First-principles data

According to r2SCAN+rVV10, Na2SrZnSb2 (Pmc21) has a B/G of 1.85, a compressional wave velocity of 3.65 km s⁻¹, a shear sound velocity of 2.04 km s⁻¹, a Debye-averaged speed of sound of 2.28 km s⁻¹, a Debye temp. of 224 K and a minimum lattice thermal conductivity κ<sub>min</sub> of 0.47 W/m·K.

According to r2SCAN+U, Cs2Mn(SeO4)2·6H2O (P21/c) has a computed direct band gap of 3.21 eV.

According to DFT-r2SCAN, Zr3Ni20B6 (Fm-3m) has an average volume per atom of 10 Å³ per atom.

According to r2SCAN+rVV10, In2 Te3 (Cc) has a stiffness coefficient c<sub>44</sub> of 12.4 GPa, a stiffness coefficient c<sub>55</sub> of 10.0 GPa, a stiffness coefficient c<sub>66</sub> of 12.4 GPa, a stiffness coefficient c<sub>15</sub> of 0.5 GPa, a stiffness coefficient c<sub>25</sub> of 0.2 GPa and a stiffness coefficient c<sub>35</sub> of -0.4 GPa.

According to r2SCAN+rVV10, C3 Fe1 O3 Se1 (P-1) has a d<sub>NN</sub>(C–O) of 1.14 angstrom, a d<sub>NN</sub>(Fe–C) of 1.75 angstrom and a Se–Se nearest-neighbor distance of 2.30 angstrom.

At the DFT-r2SCAN level, Al2 Ca1 La2 Ni4 (C2/m) shows a stiffness coefficient c<sub>44</sub> of 37.3 GPa, a stiffness coefficient c<sub>55</sub> of 27.1 GPa, a stiffness coefficient c<sub>66</sub> of 12.1 GPa, a stiffness coefficient c<sub>15</sub> of -8.3 GPa, a stiffness coefficient c<sub>25</sub> of -2.3 GPa and a stiffness coefficient c<sub>35</sub> of 13.9 GPa.

According to r2SCAN+U, Co1 Fe5 O24 P6 (R3) has a saturation magnetisation μ_0M_s of 0.027 T.

At the r2SCAN+U+rVV10 level, FeSb2O3Br2 (P-1) shows an average electron effective mass of 0.78 m_e.

At the DFT-r2SCAN level, In1 Ru4 Zr5 (P4/mmm) shows a product of resistivity and electron mean free path along the least favourable axis of 39.5 ×10⁻¹⁶ Ω m².

According to r2SCAN+rVV10, CsScAmSe5 (Cmcm) has a magnetic moment per atom of 0.0 μB/atom.

According to DFT-r2SCAN, Au1 Zn1 Zr1 (Immm) has a reflectance at a wavelength of 450 nm of 54 %, a reflectance at a wavelength of 550 nm of 62 %, a reflectance at a wavelength of 633 nm of 62 % and a reflectance at a wavelength of 650 nm of 62 %.

According to r2SCAN+U+rVV10, Br8 Co1 K3 Na3 (R-3m) has an electric field gradient V<sub>zz</sub> at K of -1.52 ×10²¹ V/m², a quadrupole asymmetry parameter for potassium of 0.41, a magnitude of e²qQ/h at the K site of 2.22 MHz, a highest nuclear quadrupole resonance frequency of potassium of 1.14 MHz, an electric field gradient V<sub>zz</sub> at Na of 0.35 ×10²¹ V/m² and a quadrupole asymmetry parameter for sodium of 0.41.

At the DFT-r2SCAN level, Ba1 O3 Sc1 (Pm-3m) shows a color coordinate L* of 25, a color coordinate a* of 26, a color parameter b* of 7 and a chroma (C*<sub>ab</sub>) of 27.

At the DFT-r2SCAN level, Ba1 Ge1 Rh2 Sn1 (I4mm) shows a D(E<sub>F</sub>) with spin-orbit interaction of 0.25 per eV per atom.

At the DFT-r2SCAN level, EuPdH3 (Pm-3m) shows a fractional change in magnetic moment per fractional change in volume of 0.00 and an inverse volume compressibility of 95.3 GPa.

According to DFT-HSE06, Tl6Te3S (C2/m) has a computed energy band gap of 0.0 eV.

At the DFT-r2SCAN level, In1 Sb1 Ti6 (Amm2) shows an ω<sub>p</sub> of 1.55 eV, a v<sub>F</sub>,rms of 1.71 ×10⁵ m/s, a resistivity–mean free path product (ρλ) of 37.4 ×10⁻¹⁶ Ω m², a smallest principal plasma frequency of 1.14 eV, a ħω_p (max) of 1.80 eV and a ρλ along the most favorable axis of 27.7 ×10⁻¹⁶ Ω m².

At the r2SCAN+rVV10 level, alpha-Nb<sub>3</sub>Br<sub>8</sub> shows a bulk modulus K of 32 GPa.

At the DFT-r2SCAN level, La5 Sn2 (C2/c) shows a Sn 5p orbital occupancy per atom of 2.8 and an occupied Sn 5p band centre relative to E<sub>F</sub> of -1.85 eV.

At the DFT-r2SCAN level, C2 Cu1 Ga1 Nb4 (P-6m2) shows an imaginary part of the interband dielectric function at 0.5 eV of 37, an imaginary part of the interband dielectric function at 0.75 eV of 42, an imaginary part of the interband dielectric function at 1 eV of 67, an imaginary part of the interband dielectric function at 1.25 eV of 40, an imaginary part of the interband dielectric function at 1.5 eV of 27 and an imaginary part of the interband dielectric function at 2 eV of 15.

According to DFT-r2SCAN, Mn2GaB2 (Cmmm) has a g(E<sub>F</sub>) of 0.29 per eV per atom.

According to DFT-r2SCAN, DyPdTl (P-62m) (remark: metallic, and in good metals electrons carry most of the heat) has a B/G of 3.20, a compressional wave velocity of 3.34 km s⁻¹, a shear sound velocity of 1.57 km s⁻¹, a Debye-averaged speed of sound of 1.76 km s⁻¹, a Debye temp. of 188 K and a minimum lattice thermal conductivity κ<sub>min</sub> of 0.46 W/m·K.

According to DFT-r2SCAN, C2 N2 O1 Sc6 (C2/m) has an elastic shear modulus of 122 GPa, a modulus of elasticity in tension of 290 GPa, a Poisson ratio of 0.19, a theoretical density of 3.89 g/cm3, an inverse volume compressibility of 154 GPa and an A<sub>U</sub> of 0.06.

According to DFT-r2SCAN, Sn3 Sr2 Zn1 (Pmm2) has a Sr 4d contribution to N(E<sub>F</sub>) in states per eV per Sr atom of 0.47, a Zn 3d contribution to N(E<sub>F</sub>) in states per eV per Zn atom of 0.007, a Sn 5s contribution to N(E<sub>F</sub>) in states per eV per Sn atom of 0.080 and a Sn 5p contribution to N(E<sub>F</sub>) in states per eV per Sn atom of 0.28.

According to DFT-r2SCAN, Ag3 F12 Sb1 (P-1) has a m<sub>h</sub>* (10° from a) of 1.9 m_e, a hole mass m<sub>h</sub> at 20° off the b-axis of 6.2 m_e and a hole effective mass at 15 degrees from the direction perpendicular to the ab plane of 7.7 m_e.

According to DFT-r2SCAN, ScZrW4 (F-43m) has an ω<sub>p</sub> of 3.98 eV, a v<sub>F</sub>,rms of 4.32 ×10⁵ m/s and a resistivity–mean free path product (ρλ) of 15.9 ×10⁻¹⁶ Ω m².

According to DFT-r2SCAN, Y5AgZn4 (P4/mmm) has an absorption cross section per particle volume (C<sub>abs</sub>/V) for a small sphere immersed in water, 400 to 700 nm of 18 μm²/μm³ and an absorption cross section per particle volume (C<sub>abs</sub>/V) for a small sphere immersed in water, 700 to 1350 nm of 7.3 μm²/μm³.

At the r2SCAN+rVV10 level, Bi4 Pb1 Te7 (P-3m1) shows a m<sub>n</sub>* parallel to the (001) plane of 0.18 m_e and an electron effective mass m<sub>e</sub>* along the c direction of 2.9 m_e. When Bi4 Pb1 Te7 (P-3m1) is measured, the electron mass is 0.29 m_e (effective carrier mass, strongly degenerate n-type, plasma edge reflectivity) and the electron mass is 0.29 m_e (strongly degenerate n-type, plasma edge reflectivity).

At the DFT-r2SCAN level, La1 Si3 Ti1 (P6<sub>3</sub>/mmc) shows a magnitude of e²qQ/h at the Ti site of 14.8 MHz, a highest nuclear quadrupole resonance frequency of titanium of 3.16 MHz, an electric field gradient V<sub>zz</sub> at Si of 0.86 ×10²¹ V/m² and a quadrupole asymmetry parameter for silicon of 0.16.

At the DFT-r2SCAN level, Li2 N1 P1 Pu1 (I4/mcm) shows an E<sub>form</sub> of -1.1 eV per atom.

According to r2SCAN + spin-orbit coupling, Ca1 Ge1 Se2 (P2<sub>1</sub>/m) has a r2SCAN band gap with spin-orbit coupling of 1.00 eV.

At the r2SCAN+U level, Gd6 Np1 O12 (R-3) shows an electric field gradient V<sub>zz</sub> at Gd of -21.5 ×10²¹ V/m², a quadrupole asymmetry parameter for gadolinium of 0.38, a magnitude of e²qQ/h at the Gd site of 659 MHz and a highest nuclear quadrupole resonance frequency of gadolinium of 337 MHz.